[r2SCAN] WTe2, nanosheet, bilayer, 180° twist, Te above a hollow site: electron affinity = 3.64 eV
[LDA] InGaS2, sheet (remark: doubtful): electron affinity = 4.59 eV